Calculated properties

- SiC in F-43m, interstitial He at the Si core of the 90° Shockley partial, Burgers vector 1/6⟨112⟩, line along ⟨110⟩, glide plane (111), core structure: glide set, with the double-period reconstruction, one defect per 12.3 Å of line: HSE06 on r²SCAN geometries (remark: the same calculation in r2SCAN missed its lab check in Si) binding energy to the dislocation (positive = attractive) at a Fermi level 0.64 eV above the VBM 1.12 eV, binding energy to the dislocation (positive = attractive) at a Fermi level 2.23 eV above the VBM 1.12 eV
- CH3CH2CH2C(ads) → CH3CH2CHC(ads) + H(ads) on the Rh(100) surface: harmonic transition-state theory on optB88-vdW//rev-vdW-DF2 (remark: the same calculation in rev-vdW-DF2 missed its lab check on barriers) log₁₀ of the forward rate constant k_f (s⁻¹) at 200 °C 7.4, log₁₀ of the forward rate constant k_f (s⁻¹) at 300 °C 8.5, log₁₀ of the forward rate constant k_f (s⁻¹) at 400 °C 9.2, 300 °C reverse rate constant per site at unit coverages, log10(k/s⁻¹) 7.6
- α-BeO, Be-site Sr: r²SCAN with HSE06 band edges + a polaron self-interaction correction (remark: the carriers may be the host's own; the host's gap may be too narrow) transition level ε(+/0) measured from the VBM 1.50 eV, transition level ε(+/0) measured down from the CBM 8.06 eV
- inward diffusion of B at the Si-terminated MnP-type RhSi(011) surface, b < a < c convention, B at 1.3 atoms/nm², from its ground-state adsorption site into its ground-state site within 2.15 Å: r²SCAN+rVV10 + harmonic transition-state theory on rescaled rev-vdW-DF2 geometries and vibrations (remark: not checked against measurements) log₁₀(k/s⁻¹) at 200 °C 4.8, log₁₀(k/s⁻¹) at 300 °C 6.2, log₁₀(k/s⁻¹) at 400 °C 7.1
- W substituting for Al at the (211) twin boundary in θ-CuAl2, 1.36 solute atoms per nm²: PBEsol + Landauer transport (remark: the same calculation in r2SCAN missed its lab check on pure metals' clean boundaries; may include another fault beside the boundary; may not be converged) increase in resistance-area product over the clean boundary 0.102 fΩ m², specific resistance 0.968 fΩ m², electron reflection coefficient R (mean) 48.9 %, areal Landauer conductance 0.5048 ×10¹⁵ S/m²
- bare Si0.5Ge0.5(100) in the p(2×2) buckled-dimer reconstruction, Si atom (bonded to 3 C and N) of intact adsorbed SiMe3(NMe2), θ = 0.82 nm⁻²: r²SCAN ΔSCF on r²SCAN+rVV10 geometries (remark: not checked against measurements; one random arrangement of the alloy) Si 2p3/2 binding energy shift with respect to Si bound to one N and 3 C in gaseous (dimethylamino)trimethylsilane 0.75 eV, initial-state part of the Si 2p3/2 BE shift, referenced to Si bonded to N and 3 C in gaseous SiMe3(NMe2) 2.25 eV, silicon 2p3/2 shift, final-state (screening) part, relative to Si bonded to N and 3 C in gaseous dimethylaminotrimethylsilane -1.50 eV
- Si in Fd-3m, Pd on Si's site at the Frank partial of interstitial type, Burgers vector 1/3⟨111⟩, line along ⟨110⟩, fault plane (111), core structure: 5/7 ring, with every atom fourfold, one defect per 15.4 Å of line: r²SCAN (remark: this method missed its lab check) binding energy to the dislocation (positive = attractive) at a Fermi level 0.16 eV above the VBM 1.59 eV, binding energy to the dislocation (positive = attractive) at a Fermi level 0.42 eV above the VBM 1.66 eV
- cubic PdCu in Pm-3m, cubic, under (110)[1-11] shear, all other stress components relaxed: RPBE (remark: not checked against measurements; so low a stress is rough, and there may be a later peak; in r2SCAN an instability sets in before the peak) critical engineering shear strain at the stress peak 9.6 %
- bare Cu(110), N atom (in H3N2; bonded to 2 H and N, and to Cu of the surface) of the adsorbed product of the step N2H4 → NHNH2* + H* (N2H4 dissociates at a bond to H), coverage 0.93 per nm²: r²SCAN ΔSCF on r²SCAN+rVV10 geometries (remark: not checked against measurements; the product may have lower forms) N 1s CLS (reference: N bonded to 2 H and N in N2H4 gas, adsorbate-free surface WF added) -1.17 eV, initial-state part of the N 1s XPS chemical shift relative to nitrogen with 2 H and one N as bonded neighbors in N2H4 vapor (work function of the surface before adsorption added) 2.36 eV, final-state part of ΔBE(N 1s) vs. N bonded to 2 H and N in N2H4(g) (work function Φ of the adsorbate-free surface added) -3.53 eV
- ZnO, C interstitial, net charge +1, 1 unpaired e⁻, 1E20 defects/cc, free-carrier scattering omitted: PBEsol (partly with r²SCAN force constants) + T-matrix and Boltzmann transport (remark: the same calculation in r2SCAN missed its lab check on dopants that give free carriers; the defect's scattering is probably a little low; leaves out scattering by the defect's spin or reorientation; from a small supercell, whose images affect the defect strongly; rough, as an atom is too loosely held to be harmonic) average phonon-defect relaxation rate 1/τ at 1.5 THz, force-constant change only 7.4 ns⁻¹, average phonon-defect relaxation rate 1/τ at 2 THz, force-constant change only 52 ns⁻¹, average phonon-defect relaxation rate 1/τ at 3 THz, force-constant change only 66 ns⁻¹, average phonon-defect relaxation rate 1/τ at 4 THz, force-constant change only 58 ns⁻¹
- additional Cl atom in a-Ta50C25N25, one cell, ground-state site, nearby Ta at 2.44, 2.55, 2.56 and 2.76 Å: r²SCAN (remark: a most stable site has a host atom moved to another place, and a lower one may have been missed; a learned potential made the glass) lowest of the three Cl vibrational frequencies with host atoms fixed 223 cm⁻¹, middle of the three Cl normal-mode frequencies in a rigid host 249 cm⁻¹, frequency of the highest of three localized Cl vibrations with the host held fixed 344 cm⁻¹
- low-density non-crystalline SiO2, reaction Si-O + H2 → Si-H + H-O of one molecule with one Si-O bond, scission of a representative 1.61 Å bond, with 4 O around the attacked silicon and 2 Si subtending 125° at the leaving oxygen: transition-state theory on r²SCAN+rVV10 (remark: not checked against measurements; the glass is a bond-switching model; leaves out any barrier to the bond's final parting; no tunnelling or back reaction) log10 of the pre-exponential factor in s⁻¹ at 25 °C, including the zero-point contribution 11.0, log10 of the reaction rate constant k in s⁻¹ at 400 °C, starting from the molecular precursor state beside the bond -8.7, log₁₀ k_eff (effective rate per bond in s⁻¹, equilibrium with 1 bar gas, 400 °C) -13.6, log10 of the pre-exponential factor in s⁻¹ at 400 °C, including the zero-point contribution 11.1, log10 of the reaction rate constant k in s⁻¹ at 900 °C, starting from the molecular precursor state beside the bond -0.4, log₁₀ k_eff (effective rate per bond in s⁻¹, equilibrium with 1 bar gas, 900 °C) -5.1
- cubic Ru in Fm-3m, cubic, substitutional S on the Ru site at the (111) intrinsic stacking fault, bulk site taken as the zero of energy: r²SCAN (VASP) (remark: not checked against measurements; the reference site may not be converged; a lower structure may be missing) relative energy of the site with local hexagonal stacking at a distance of 1.1 Å from the middle of the fault 0.535 eV, site energy at 3.2 Å from the fault center (cubic stacking) 0.181 eV, site energy at 5.4 Å from the fault center (cubic stacking) 0.003 eV, site energy at 9.8 Å from the fault center (cubic stacking) -0.036 eV
- wurtzite Al0.86Sc0.14N(0001) film sandwiched between V-terminated VN(111) electrodes under short-circuit conditions, 8-cation-plane alloy slab with ordered zigzag chains of the minor cation, VN in the NaCl structure epitaxially strained to the slab, atomically abrupt contacts, no domain walls: HSE06 band edges on the r²SCAN+rVV10 line-up (remark: this method missed its lab check) electron SBH at the interface on the tail side of the polarization vector 1.46 eV, electron barrier height for polarization directed toward the interface 2.43 eV, hole SBH at the interface on the tail side of the polarization vector 3.41 eV, hole barrier height for polarization directed toward the interface 2.45 eV
- junction of two C11b MoSi2(110) leads separated by 7 atomic planes of N-terminated NaCl-type TaN(111), bottom-up layer order, 3:7:3 surface meshes in the common cell, largest strain 3.3%, in-plane misorientation of close-packed rows 19° between layers 1 and 2 and 19° between layers 2 and 3: LAK + Landauer transport (remark: the same calculation in r2SCAN missed its lab check on sharp joins of pure metals; an idealized interface; a layer is distorted or partly rebuilt; sensitive to the cell, as the crystal has few channels; tunneling, so only an order of magnitude) specific resistance 1830 fΩ m², electron reflection coefficient R (mean) 99.5 %, areal Landauer conductance 0.0005439 ×10¹⁵ S/m²
- aqueous [SnI(H2O)5]⁺, pentagonal pyramidal, singlet: B3LYP-D4/C-PCM with no outer waters (remark: a structure keeps a stray imaginary mode) harmonic frequency of the highest-energy normal mode 3834 cm⁻¹
- HCOOH* → CHOH* + O* on Mo(321) already carrying 3.0 × 10¹⁴ (CH3)3CN/cm², simulation cell of 1.67 nm² in the surface plane: RPBE//rev-vdW-DF2 (remark: the layer has a lower arrangement that the search missed; counts from the reactant's rearranged layer; the search may have missed a lower arrangement of the layer; the clean surface's cell may differ in width) coverage-induced shift of the transition-state energy from its clean-surface value, both relative to the gas phase 0.94 eV
- amorphous 1:1:4 indium-gallium-zinc oxide, Zn atom (bonded to 4 O; 3.24 Å from the defect) at an O vacancy (charge 0; the missing O was bonded to 1 Ga and 2 Zn; nearest metals Ga at 1.5 Å, Zn at 1.7 Å, Zn at 2.2 Å, Zn at 3.1 Å and Zn at 3.2 Å): LAK on r²SCAN geometries (remark: such values missed their lab check; a learned potential made the glass; the sign means little, as η is near 1) ⁶⁷Zn NMR quadrupolar coupling parameter C_Q 15.8 MHz
- the gas-phase protolysis Ta(OH)Br4 + H2O → Ta(OH)2Br3 + HBr: ωB97M-V//ωB97X-D3(BJ) quantum tunnelling correction factor at 100 °C from the Eckart model for the highest transition state 1.2, quantum tunnelling correction factor at 200 °C from the Eckart model for the highest transition state 1.1, quantum tunnelling correction factor at 300 °C from the Eckart model for the highest transition state 1.1, quantum tunnelling correction factor at 400 °C from the Eckart model for the highest transition state 1.1
- Ge(111), with one H on each top Ge atom, ordered monolayer of the alkene C20H40 (Ge-H* + R-CH=CH2 → Ge-CH2CH2R*, R = octadecyl), 3.61 molecules per nm², 1 per cell: rev-vdW-DF2 number of gauche dihedrals in the tail chains 0 per cell, average number of bonds to the surface 1 per molecule, bond distance between the adsorbate C and the surface Ge 2.01 angstrom
- gaseous SiFBrI, name: bromofluoroiodosilyl radical: binary-encounter-Bethe (BEB) theory on G0W0 levels//ωB97X-D3(BJ) (remark: not checked against measurements) E(σ_max) for electron-impact ionization 63 eV
- near-surface C diffusion into the Al-terminated NiAl(100) slab, θ_C = 1.5 atoms/nm², lowest surface minimum → lowest subsurface minimum ≤ 2.15 Å deep: BEEF-vdW + harmonic transition-state theory on rescaled rev-vdW-DF2 geometries and vibrations (remark: not checked against measurements; the saddle leads to a state with a displaced host atom) log₁₀(k/s⁻¹) at 200 °C -10.1, log₁₀(k/s⁻¹) at 300 °C -6.0, log₁₀(k/s⁻¹) at 400 °C -3.1
- amorphous In-Zn oxide (In:Zn = 1:3), Zn atom (bonded to 4 O at 1.96 to 2.03 Å), defect-free, quenched sample 7: r²SCAN (remark: such values missed their lab check; a learned potential made the glass) ⁶⁷Zn NMR quadrupolar coupling parameter C_Q -17.3 MHz, EFG tensor asymmetry 0.39
- gaseous IrCl(CO)2, name: dicarbonylchloroiridium: binary-encounter-Bethe (BEB) theory on G0W0 levels//ωB97X-D3(BJ) (remark: not checked against measurements) Maxwellian EII rate coefficient at kT_e = 2 eV 4e-16 m³/s, Maxwellian EII rate coefficient at kT_e = 3 eV 3.2e-15 m³/s, Maxwellian EII rate coefficient at kT_e = 5 eV 2e-14 m³/s, Maxwellian EII rate coefficient at kT_e = 10 eV 1e-13 m³/s